Calculated properties

HSE gives Zn$_\text{In}$ in LaNiIn (P31m) (1 in 9) a near-Fermi-level density of states (DOS, window half-width ≈ 0.4 eV) of 0.558 states/eV per atom.

GFN1-xTB (tight binding) predicts that Mo$_\text{Nb}$ (site 1 of 2) in Nb$_3$S$_4$ (P$\bar{3}$m1) (1 in 12) has a near-Fermi-level density of states (DOS, window half-width ≈ 0.4 eV) of 1.013 states/eV per atom.

r²SCAN predicts that YAu5 (F-43m) has a near-Fermi-level density of states (DOS, window half-width ≈ 0.4 eV) of 0.470 states/eV per atom.

r²SCAN gives SrRh$_2$SiGe (Cmme) a near-Fermi-level density of states (DOS, window half-width ≈ 0.4 eV) of 0.482 states/eV per atom.

GAM predicts that HfAgCu$_4$ (F$\bar{4}$3m) has a near-Fermi-level density of states (DOS, window half-width ≈ 0.4 eV) of 0.425 states/eV per atom.

r²SCAN gives neutral B$_\text{i}$ in Ca$_2$IrCuN (P4/mmm) (30-atom cell) a near-Fermi-level density of states (DOS, window half-width ≈ 0.4 eV) of 0.312 states/eV per atom.

LDA predicts that NbRh$_3$ (Pm$\bar{3}$m) has a near-Fermi-level density of states (DOS, window half-width ≈ 0.4 eV) of 0.605 states/eV per atom.

r²SCAN gives Ta2AlC MAX phase (P63/mmc) a near-Fermi-level density of states (DOS, window half-width ≈ 0.4 eV) of 0.288 states/eV per atom.